Calculated properties

Q: What does PBEsol give for L10 CoNi (space group P4/mmm) (1:1 superlattice)?
A: The volume is 10 Å³ per atom.

Task: estimate the BEEF-vdW result for gallium vanadium oxide (GaVO₄) (space group P2/c).
Answer: volume 10 Å³ per atom

Q: What does PET-OMat-S (machine-learned potential) give for BaSrNi₂Zn₂Si₂Ge₂ (space group P2) (2:2 superlattice)?
A: The bulk modulus is 69 GPa.

Q: What does TASK give for LiHg₂InSe₂S₂ (space group P4̄) (2:2 superlattice)?
A: The hole mass (harmonic mean over directions) is 0.460 m_e.

Q: What does r2SCAN give for manganese iron cobalt germanide (MnFeCo₂Ge₂) (space group P2₁/c) (2:2 superlattice)?
A: The mean distance from Mn to its 13 nearest neighbours is 2.744 Å and the mean distance from Fe to its 13 nearest neighbours is 2.727 Å.

Task: estimate the HSE06 result for cubic Laves phase NbCr₂ (remark: doubtful: it includes the strain energy of another functional's geometry).
Answer: formation energy 0.7 eV per atom
As measured, NbCr2 (Fd-3m) has a formation enthalpy of -5 kcal/mol (298 K).

Q: What does PBEsol give for Fe₃CoAl₂In₂ intermetallic (space group P4mm) (2:2 superlattice)?
A: The density of states within about 0.4 eV of the Fermi level is 1.008 states/eV per atom, the spin polarisation near the Fermi level is -51.22 % and the largest spin moment on one atom is 2.277 μB.

Task: estimate the r2SCAN result for Zn₂SnPbPBi₂Sb (space group P1) (2:2 superlattice) (remark: doubtful: it includes the strain energy of another functional's geometry).
Answer: formation energy 0.0 eV per atom

Q: What does r2SCAN give for CaNi₂GeSi (space group P4/nmm)?
A: The lattice constant a is 4.023 Å, the lattice constant c is 9.586 Å, the density is 5.526 g/cm³, the mean distance to the nearest neighbour is 2.484 Å and the mean distance from Ni to its 4 nearest neighbours is 2.351 Å.

Q: What does r2SCAN give for TaZrInAl intermetallic (space group P4mm)?
A: The volume is 19 Å³ per atom.

Task: estimate the HSE12 result for Nb4C3 (space group R-3m).
Answer: volume 12 Å³ per atom

Q: What does MACE-MPA-0 (machine-learned potential) give for magnesium lead tin selenide (MgPb₂SnSe₄) (space group C2/m)?
A: The volume is 27 Å³ per atom.